First-principles data

tetragonal MgNi15Al4 (#123) by DFT (r2SCAN) → density of states at the Fermi level 0.51 per eV per atom